With DFT-PBEsol, we obtain for tetragonal TaVC₂ (P4/mmm, no. 123) (remark: without LO-TO splitting) a highest-frequency Γ mode without LO–TO splitting of 703 cm^-1.
With SevenNet-0+D3(BJ) (machine-learned potential), we obtain for orthorhombic SiCO₄ (C222₁, no. 20) (remark: without LO-TO splitting) a highest-frequency Γ mode without LO–TO splitting of 1141 cm^-1.
With MACE-MPA-0 (machine-learned potential), we obtain for Sn2GeSi (R3m) (remark: without LO-TO splitting) a highest-frequency Γ mode without LO–TO splitting of 295 cm^-1.
With DFT-PBEsol, we obtain for ZnSnO3 (C2/m) (remark: without LO-TO splitting) a highest-frequency Γ mode without LO–TO splitting of 663 cm^-1.
With PET-MAD-S 1.6 (machine-learned potential), we obtain for trigonal Ti₃CN₂ (P3̄m1, no. 164) (remark: without LO-TO splitting) a highest-frequency Γ mode without LO–TO splitting of 609 cm^-1.
With DFT-PBEsol, we obtain for InGa4As5 (I-4) (remark: without LO-TO splitting) a highest-frequency Γ mode without LO–TO splitting of 264 cm^-1.
With DFT-PBEsol, we obtain for hexagonal MoZrN₂ (P6̄m2, no. 187) (remark: without LO-TO splitting) a highest-frequency Γ mode without LO–TO splitting of 569 cm^-1.
Calculations on monoclinic NiRuSi₂ (P2₁, no. 4) with MACE-MPA-0 (machine-learned potential) (remark: without LO-TO splitting) yield a highest-frequency Γ mode without LO–TO splitting of 373 cm^-1.
With DFT-PBEsol, we obtain for monoclinic Pb₄SSeTe₂ (C2/m, no. 12) (remark: without LO-TO splitting) a highest-frequency Γ mode without LO–TO splitting of 165 cm^-1.
Calculations on rhombohedral PdRuSi₄ (R3̄m, no. 166) with PET-OMat-S (machine-learned potential) (remark: without LO-TO splitting) yield a highest-frequency Γ mode without LO–TO splitting of 340 cm^-1.
Calculations on orthorhombic Bi₂La (Cmce, no. 64) with DFT-PBEsol (remark: without LO-TO splitting) yield a highest-frequency Γ mode without LO–TO splitting of 130 cm^-1.
Calculations on trigonal ZrHfCN (P3m1, no. 156) with SevenNet-l3i5 (machine-learned potential) (remark: without LO-TO splitting) yield a highest-frequency Γ mode without LO–TO splitting of 720 cm^-1.
With DFT-PBE, we obtain for orthorhombic Zn₄HgSe₄Te (Imm2, no. 44) (remark: without LO-TO splitting) a highest-frequency Γ mode without LO–TO splitting of 213 cm^-1.
Calculations on monoclinic Mo₆C₅ (C2/m, no. 12) with DFT-PBEsol (remark: without LO-TO splitting) yield a highest-frequency Γ mode without LO–TO splitting of 768 cm^-1.
With SevenNet-l3i5 (machine-learned potential), we obtain for trigonal Al₂InScO₆ (P3̄m1, no. 164) (remark: without LO-TO splitting) a highest-frequency Γ mode without LO–TO splitting of 737 cm^-1.
With PET-OMat-S (machine-learned potential), we obtain for Ni2SSe (P-6m2) (remark: without LO-TO splitting) a highest-frequency Γ mode without LO–TO splitting of 224 cm^-1.
Calculations on tetragonal Al₅NiPt₂Ru₂ (P4mm, no. 99) with MACE-MPA-0 (machine-learned potential) (remark: without LO-TO splitting) yield a highest-frequency Γ mode without LO–TO splitting of 352 cm^-1.
With PET-OMAD-S (machine-learned potential), we obtain for ScVB2 (Pmn21) (remark: without LO-TO splitting) a highest-frequency Γ mode without LO–TO splitting of 758 cm^-1.
With DFT-PBE, we obtain for trigonal Hg₂SSe (P3m1, no. 156) (remark: without LO-TO splitting) a highest-frequency Γ mode without LO–TO splitting of 227 cm^-1.
With PBE+D3(BJ), we obtain for orthorhombic MoWTe₄ (Pmn2₁, no. 31) (remark: without LO-TO splitting) a highest-frequency Γ mode without LO–TO splitting of 270 cm^-1.
Calculations on orthorhombic NiPt₂Fe (Pmmm, no. 47) with PET-OMat-S (machine-learned potential) (remark: without LO-TO splitting) yield a highest-frequency Γ mode without LO–TO splitting of 243 cm^-1.
With DFT-PBEsol, we obtain for trigonal AlGa₂P₂As (P3m1, no. 156) (remark: without LO-TO splitting) a highest-frequency Γ mode without LO–TO splitting of 425 cm^-1.
With DFT-PBEsol, we obtain for trigonal AlGaInAs₃ (P3m1, no. 156) (remark: without LO-TO splitting) a highest-frequency Γ mode without LO–TO splitting of 355 cm^-1.
With PET-OMAD-S+D3(BJ) (machine-learned potential), we obtain for rhombohedral InSbSeTe₂ (R3m, no. 160) (remark: without LO-TO splitting) a highest-frequency Γ mode without LO–TO splitting of 183 cm^-1.